rev-vdW-DF2 run on PtGeSb2Te5 [P3m1], +0.75% biaxial strain in the (0001) plane finished: volume = 28.3 Å³ per atom
DFT (LDA) run on MoHfS₃Te [P3m1, #156] finished: volume = 19.9 Å³ per atom